Calculated properties

* clean Cu(111) vs. amorphous TiO2 with 4.1 OH/nm², initial uptake of HfCl4 after the inhibitor pyridine (100 Pa; a layer with a one-molecule gap in each cell wherever it stays), p_precursor = 10 Pa: transition-state theory on r2SCAN+rVV10 (no better than guessing on published processes) (remark: this method missed its lab check on sticking probabilities; first steps on ideal surfaces, not a film's selectivity; one patch of a glass that a learned potential made; the limits are for a further step that takes 1 s or no time; this approach missed its lab check on selectivity; uptake on Cu(111) is rough; uptake on TiO2 may be too high) lower bound on the orders of magnitude by which uptake is faster on Cu(111) than on TiO2 at 150 °C -7.9, lower bound on the orders of magnitude by which uptake is faster on Cu(111) than on TiO2 at 250 °C -9.4, lower bound on the orders of magnitude by which uptake is faster on Cu(111) than on TiO2 at 350 °C -7.2, upper limit of log10(R_Cu(111)/R_TiO2) for uptake at 150 °C 0.0, upper limit of log10(R_Cu(111)/R_TiO2) for uptake at 250 °C 0.0, upper limit of log10(R_Cu(111)/R_TiO2) for uptake at 350 °C 0.0
* elementary step MoBr2* + * → MoBr* + Br* on Mo(321): harmonic transition-state theory on r2SCAN+rVV10//rev-vdW-DF2 (remark: the same calculation in rev-vdW-DF2 missed its lab check on barriers) log10(k_f/s⁻¹) at 200 °C 12.0, log10(k_f/s⁻¹) at 300 °C 12.1, log10(k_f/s⁻¹) at 400 °C 12.1, base-10 logarithm of the per-site reverse rate constant in s⁻¹ at 300 °C and unit coverages 9.0
* cleavage of the Si–N bond of the silicon nitride cluster model Si(NHSiH3)(NH2)2-NH2 by HF in aqueous solution, 3 extra explicit H2O, [etchant] = 1 M, associative alternative to the lowest pathway found: ωB97M-V/SMD//B3LYP-D4 (remark: this method missed its lab check; ωB97M-V's Si-N barriers are far below those from measured etch rates) Gibbs free energy of activation ΔG‡ at 25 °C for the greatest climb from the reactants or any previously reached minimum 19.5 kJ mol⁻¹
* α-cristobalite SiO2(101) terminated by 4.9 non-geminal single silanol groups per nm², reaction O-SiH(NMe2)2* + H2O → O-SiH(NMe2)(OH)* + HNMe2 (co-reactant's ligand exchange; following O-H* + SiH(NMe2)3 → O-SiH(NMe2)2* + HNMe2; the grafted Si is bonded to one O of the surface), surface cell area 1.63 nm²: rev-vdW-DF2//r2SCAN+rVV10 (remark: r2SCAN+rVV10 missed its lab check on barriers; a higher saddle may lie on the way; other bonds change too; the by-product is still bonded) reverse barrier height with respect to the products in their adsorbed state 0.48 eV
* the gas-phase dissociative ionization e⁻ + Fe(CO)2(NO) → Fe(CO)2⁺ + NO + 2 e⁻: ωB97M-V//ωB97X-D3(BJ) (remark: not checked against measurements; spin-contaminated) 0 K thermochemical threshold energy 8.21 eV
* zinc-blende boron nitride, boron-site copper, each chemical potential set to the energy per atom of the pure element: r2SCAN with HSE06 band edges (remark: not converged with the cell's size; not checked against measurements) formation energy (E_F = E_g/2) 7.84 eV, preferred defect charge q with the electron chemical potential at mid-gap -1 e
* a-Al2O3-coated a-SiO2, O atom (bonded to 1 Si at 1.60 Å and 1 Al at 1.77 Å with an angle of 131°; 0.5 Å into the amorphous Al2O3 from the interface) in a stack: PBEsol ΔSCF on HSE06 geometries (remark: atoms' shifts narrowly missed their lab check; one small model of the interface) O 1s binding energy shift relative to the average inside the amorphous Al2O3 -0.46 eV, initial-state component of the oxygen 1s chemical shift from the mean peak position inside the amorphous Al2O3 -0.60 eV, O 1s final-state shift vs. the mean BE inside the a-Al2O3 layer 0.14 eV
* rutile titanium(IV) oxide in P42/mnm, Ta_i center, dopant-favourable growth limit, μ_Ta − μ_Ta(elemental) = -1.66 eV: r2SCAN with HSE06 band edges (remark: a lower state may be missing; an unsure finite-size correction; the guest may have taken a host atom's site; not checked against measurements) defect formation energy at the valence band maximum (q = +5) -13.52 eV, formation energy (E_F = E_g/2) -5.08 eV
* atomic O adsorbed on Si-terminated IrSi(011) (axes b < a < c): rev-vdW-DF2 shortest O–Si bond length between adsorbate and surface 1.61 Å, shortest O–Ir bond length between adsorbate and surface 2.27 Å
* monoclinic hafnium(IV) oxide in P21/c, Vac_O–Vac_O, global-minimum configuration found for each charge state: DD-r2SCAN (remark: the pair may not be bound; its two charges lie on unlike sites or axes; not checked against measurements) (4+/3+) charge transition level above the VBM 3.49 eV, pressure coefficient of the (+4/+3) transition level relative to the valence band maximum -38 meV/GPa, pressure coefficient of the (+4/+3) transition level relative to the conduction band, as depth below the CBM 45 meV/GPa
* zirconium monosilicide in Cmcm, 0.2 at.% Zr-rich: PBEsol + transition-state theory with r2SCAN vibrations (remark: the same calculation in r2SCAN missed its lab check on diffusion in compounds; a lower path may exist) diffusion activation energy Q in the b direction at 300 °C for net transport of entire formula units (not tracer diffusion) 5.64 eV, log10 of the mass-transport (not tracer) diffusion coefficient of whole formula units in cm²/s at 100 °C along the b axis -76.8, log10 of the mass-transport (not tracer) diffusion coefficient of whole formula units in cm²/s at 300 °C along the b axis -50.2, log10 of the mass-transport (not tracer) diffusion coefficient of whole formula units in cm²/s at 400 °C along the b axis -42.8
* gaseous Mo(EtCp)2H, name: bis(ethylcyclopentadienyl)hydridomolybdenum: binary-encounter-Bethe (BEB) theory on Hartree-Fock orbitals with an ωB97M-V threshold (remark: not checked against measurements; Hartree-Fock's electronic state may differ from DFT's) total electron ionization cross section at 50 eV 36.1 Å², total electron ionization cross section at 70 eV 38.1 Å², total electron ionization cross section at 100 eV 36.9 Å², total electron ionization cross section at 200 eV 29.2 Å², total electron ionization cross section at 500 eV 17.0 Å², total electron ionization cross section at 1000 eV 10.3 Å²